Calculated properties

Cm<sub>2</sub>CBr<sub>2</sub> (P-3m1) was studied in r2SCAN+rVV10, where its ΔH<sub>f</sub> equals -1.32 eV per atom. AgMnS<sub>2</sub> (P6<sub>3</sub>/mmc) was studied in DFT-r2SCAN, where its colour parameter L* equals 62, its CIELAB red-green coordinate a* equals -4, its colour coordinate b* equals -4 and its colour coordinate C* (CIELAB) equals 5. Within r2SCAN+U, double perovskite La<sub>2</sub>NiTiO<sub>6</sub> is found to have a n(La 5d) per atom summed over filled states of 1.1, a La 5d-band center vs. VBM (occupied states) of -2.84 eV, a n(La 4f) per atom summed over filled states of 0.2, a La 4f-band center vs. VBM (occupied states) of -1.84 eV, a n(Ni 3d) per atom summed over filled states of 8.2 and a Ni 3d-band center vs. VBM (occupied states) of -2.41 eV. Ba<sub>2</sub>PaWO<sub>6</sub> (Fm-3m) was studied in r2SCAN+U shifted to the HSE06 gap, where its optical absorption coefficient for vertical transitions at a wavelength of 589 nm equals 0.022 per μm and its maximum theoretical PV efficiency for a 0.5-micrometer-thick absorber (direct absorption only) equals 10.6 %. Ba4Rh2AgZn (P-6m2) was studied in r2SCAN+rVV10, where its optical absorption per unit volume of a small spherical particle in water between 400 and 700 nm equals 23 μm²/μm³ and its optical absorption per unit volume of a small spherical particle in water between 700 and 1350 nm equals 10 μm²/μm³. Within DFT-r2SCAN, Gd<sub>5</sub>Sn<sub>3</sub>O (I4/mcm) is found to have an average Bader volume per Gd atom of 20.9 Å³, an average Bader volume per Sn atom of 39.9 Å³ and an average Bader volume per O atom of 13.9 Å³. Within DFT-r2SCAN, Sc<sub>2</sub>AgGa<sub>3</sub> (P3m1) is found to have a colour parameter L* of 79, a CIELAB red-green coordinate a* of -2, a colour coordinate b* of 4 and a colour coordinate C* (CIELAB) of 5. MgZrWO6 (P42nm) was studied in DFT-r2SCAN, where its effective mass of holes in the a–b plane equals 1.9 m₀ and its effective mass of holes in the c direction equals 2.5 m₀. Within r2SCAN+rVV10, C<sub>14</sub>H<sub>14</sub>ClNO<sub>4</sub> (P-1) is found to have an electron density-of-states effective mass of 6.8 m₀, a N<sub>C</sub> (300 K) of 4.5e+20 cm⁻³, a gap to the next-higher conduction band of 0.28 eV, a m<sub>h</sub> of 17 m₀, a DOS effective mass m*<sub>DOS</sub> (holes) of 11 m₀ and a VB effective density of states at 300 K of 9.2e+20 cm⁻³. SnTe<sub>3</sub> (Cmcm) was studied in r2SCAN+rVV10, where its mean Bader charge on tin atoms equals 0.71 e and its mean Bader charge on tellurium atoms equals -0.24 e. Within DFT-r2SCAN, Eu<sub>3</sub>Ni<sub>4</sub>Ga<sub>4</sub> (I-43m) is found to have a colour parameter L* of 76, a CIELAB red-green coordinate a* of -4, a colour coordinate b* of 5 and a colour coordinate C* (CIELAB) of 6. AgCuNiF6 (P-1) was studied in r2SCAN+U, where its average Bader volume per Ag atom equals 15.8 Å³, its average Bader volume per Cu atom equals 8.8 Å³, its average Bader volume per Ni atom equals 8.6 Å³ and its average Bader volume per F atom equals 13.3 Å³.